Computed values

Task: estimate the HSE06 hybrid DFT result for N_B in MnB2 (manganese diboride) in P6/mmm, No. 191 (1 in every 16 substituted) (remark: doubtful: it includes the strain energy of another functional's geometry).
Answer: ΔE_sub 2.60 eV